crystal	space group	case	method	remark	result
(001) intermetallic Ta₆WMo₅ surface	Immm	6.8 Å thick layer	r2SCAN meta-GGA	-	average nearest-neighbor distance 2.752 angstrom; distance between the top and bottom atomic planes of the slab 4.508 angstrom; minimum distance between any two atoms 2.741 angstrom
Pd4Ag3	-	(101) film, about 8 Å thick ({771} on the underlying cubic axes), with Zn for the outermost Ag	DFT (PBEsol)	-	average nearest-neighbor distance 2.638 angstrom; thickness between the outermost atoms 7.465 angstrom; distance from a substituted site to the nearest host atom in the film 2.508 angstrom
La2WMoC3	Cm	(010) surface, 3.4 Å film	r2SCAN meta-GGA	-	average nearest-neighbor distance 2.070 angstrom; distance between the top and bottom atomic planes of the slab 2.946 angstrom; minimum distance between any two atoms 1.899 angstrom
intermetallic ZrMo₄	-	thin film exposing the (100) face, roughly 7 Å in thickness, a {210} face of the cubic parent, outermost molybdenum substituted with tungsten	DFT (PBEsol)	-	average nearest-neighbor distance 2.620 angstrom; thickness between the outermost atoms 5.716 angstrom; distance from a substituted site to the nearest host atom in the film 2.534 angstrom
(110) intermetallic AuBi surface	Fm3̄m	10.3 Å thick layer	r2SCAN meta-GGA	-	average nearest-neighbor distance 2.865 angstrom; distance between the top and bottom atomic planes of the slab 8.218 angstrom; minimum distance between any two atoms 2.793 angstrom
(100) intermetallic PtPd₆Au₂ surface	C2/m	16.7 Å thick layer	r2SCAN meta-GGA	-	average nearest-neighbor distance 2.736 angstrom; distance between the top and bottom atomic planes of the slab 15.46 angstrom; minimum distance between any two atoms 2.679 angstrom
Hf2MnIr	P4/mmm	(110) surface, 11.2 Å film	r2SCAN meta-GGA	-	average nearest-neighbor distance 2.740 angstrom; distance between the top and bottom atomic planes of the slab 9.229 angstrom; minimum distance between any two atoms 2.683 angstrom
(010) MgAg₂SiSSe₃ surface	Cm	8.1 Å thick layer	HSE06 hybrid DFT	-	average nearest-neighbor distance 2.346 angstrom; distance between the top and bottom atomic planes of the slab 8.169 angstrom; minimum distance between any two atoms 2.205 angstrom
(110) PtPS surface	P2₁3	8.2 Å thick layer	DFT (PBEsol)	-	average nearest-neighbor distance 2.196 angstrom; distance between the top and bottom atomic planes of the slab 7.866 angstrom; minimum distance between any two atoms 2.077 angstrom
dehydroxylated pyrophyllite (Al₂Si₄O₁₁)	P1̄	two-dimensional crystal, 1L	HSE06+D3	-	average nearest-neighbor distance 1.627 angstrom; thickness between the outermost atoms 6.784 angstrom; a 5.302 angstrom; length of lattice vector b 8.931 angstrom
(100) intermetallic NbMo₄ surface	I4/m	7.1 Å thick layer	r2SCAN meta-GGA	-	average nearest-neighbor distance 2.627 angstrom; distance between the top and bottom atomic planes of the slab 5.802 angstrom; minimum distance between any two atoms 2.549 angstrom
(112̄0) Ti₄BiN₂S surface	P6̄m2	4.8 Å thick layer	r2SCAN meta-GGA	-	average nearest-neighbor distance 2.178 angstrom; distance between the top and bottom atomic planes of the slab 4.329 angstrom; minimum distance between any two atoms 1.963 angstrom
tantalum tungsten molybdenum sulfide Ta₂WMo₂S₁₀	Cm	two-dimensional crystal, 2-layer-thick film	r2SCAN+D3(BJ)	-	average nearest-neighbor distance 2.414 angstrom; thickness between the outermost atoms 9.186 angstrom; mean interlayer d-spacing 6.056 angstrom
(110) intermetallic FeIr₅In₄ surface	P4/mmm	8.5 Å thick layer	DFT (PBEsol)	-	average nearest-neighbor distance 2.666 angstrom; distance between the top and bottom atomic planes of the slab 7.002 angstrom; minimum distance between any two atoms 2.451 angstrom
Rh5InAl4	P4/mmm	(101) surface, 8.7 Å film	r2SCAN meta-GGA	-	average nearest-neighbor distance 2.490 angstrom; distance between the top and bottom atomic planes of the slab 8.032 angstrom; minimum distance between any two atoms 2.423 angstrom
barium iridium tin germanide BaIrSnGe	P4/nmm	(100) face, 4.2 Å thick layer	r2SCAN meta-GGA	-	average nearest-neighbor distance 2.590 angstrom; distance between the top and bottom atomic planes of the slab 3.425 angstrom; minimum distance between any two atoms 2.311 angstrom
(110) intermetallic Mn₂CoAl surface	P4mm	8.0 Å thick layer	r2SCAN meta-GGA	-	average nearest-neighbor distance 2.481 angstrom; distance between the top and bottom atomic planes of the slab 6.479 angstrom; minimum distance between any two atoms 2.414 angstrom
SnFBr	P2₁/m	two-dimensional crystal, 2-layer-thick film	r2SCAN+rVV10	-	average nearest-neighbor distance 2.380 angstrom; thickness between the outermost atoms 9.021 angstrom; mean interlayer d-spacing 5.609 angstrom
manganese gallium oxide MnGa₂O₄	C2/m	(010) face, 7.5 Å thick layer	HSE06 hybrid DFT	not the ground state	average nearest-neighbor distance 1.873 angstrom; distance between the top and bottom atomic planes of the slab 6.303 angstrom; minimum distance between any two atoms 1.767 angstrom
strontium copper nickel fluoride SrCuNiF₆	C2	(100) face, 8.1 Å thick layer	HSE06 hybrid DFT	-	average nearest-neighbor distance 1.967 angstrom; distance between the top and bottom atomic planes of the slab 7.132 angstrom; minimum distance between any two atoms 1.859 angstrom
zinc tin oxide ZnSnO₃	Pnc2	(010) face, 7.8 Å thick layer	HSE06 hybrid DFT	-	average nearest-neighbor distance 1.993 angstrom; distance between the top and bottom atomic planes of the slab 6.112 angstrom; minimum distance between any two atoms 1.934 angstrom
(010) intermetallic MoIr₂ surface	Cmcm	14.3 Å thick layer	r2SCAN meta-GGA	-	average nearest-neighbor distance 2.704 angstrom; distance between the top and bottom atomic planes of the slab 12.66 angstrom; minimum distance between any two atoms 2.699 angstrom
Ti3RhCo4Ir4	P2/m	-	r2SCAN meta-GGA	doubtful: two programs disagree under PBEsol	average nearest-neighbor distance 2.598 angstrom; a 5.305 angstrom; cell parameter along the c axis 8.417 angstrom; mean interatomic distance between cobalt and its 12 nearest neighbouring atoms 2.654 angstrom
GdNbO4	C2/c	(010) surface, 11.0 Å film	DFT (PBEsol)	-	average nearest-neighbor distance 1.931 angstrom; distance between the top and bottom atomic planes of the slab 10.17 angstrom; minimum distance between any two atoms 1.831 angstrom
(010) intermetallic TiAl surface	Pmma	5.8 Å thick layer	r2SCAN meta-GGA	-	average nearest-neighbor distance 2.746 angstrom; distance between the top and bottom atomic planes of the slab 3.806 angstrom; minimum distance between any two atoms 2.725 angstrom
MgSnF6	R-3	(11-20) surface, 8.0 Å film	HSE06 hybrid DFT	-	average nearest-neighbor distance 1.945 angstrom; distance between the top and bottom atomic planes of the slab 7.677 angstrom; minimum distance between any two atoms 1.891 angstrom
lanthanum platinum germanide LaPt₂Ge	Pnma	(001) face, 8.8 Å thick layer	r2SCAN meta-GGA	-	average nearest-neighbor distance 2.632 angstrom; distance between the top and bottom atomic planes of the slab 7.529 angstrom; minimum distance between any two atoms 2.467 angstrom
tantalum ruthenium rhodium germanide TaRuRhGe	-	thin film exposing the (100) face, around 8 angstroms thick, outermost rhodium swapped out for cobalt	DFT (PBEsol)	-	average nearest-neighbor distance 2.530 angstrom; thickness between the outermost atoms 6.276 angstrom; distance from a substituted site to the nearest host atom in the film 2.455 angstrom
wurtsalt ZnZrN2	P3m1	(11-20) surface, 9.8 Å film	HSE06 hybrid DFT	-	average nearest-neighbor distance 1.974 angstrom; distance between the top and bottom atomic planes of the slab 8.481 angstrom; minimum distance between any two atoms 1.847 angstrom
intermetallic Sc₄FeCo₃	-	thin film exposing the (100) face, roughly 9 Å in thickness, a {110} face of the cubic parent, outermost cobalt substituted with ruthenium	DFT (PBEsol)	-	average nearest-neighbor distance 2.637 angstrom; thickness between the outermost atoms 6.729 angstrom; distance from a substituted site to the nearest host atom in the film 2.606 angstrom
lanthanum yttrium scandium oxide La₂YScO₆	P2₁/c	(010) face, 8.9 Å thick layer	r2SCAN meta-GGA	-	average nearest-neighbor distance 2.156 angstrom; distance between the top and bottom atomic planes of the slab 7.695 angstrom; minimum distance between any two atoms 1.983 angstrom
(100) InAl₄P₂As₃ surface	Imm2	6.0 Å thick layer	HSE06 hybrid DFT	-	average nearest-neighbor distance 2.422 angstrom; distance between the top and bottom atomic planes of the slab 4.721 angstrom; minimum distance between any two atoms 2.349 angstrom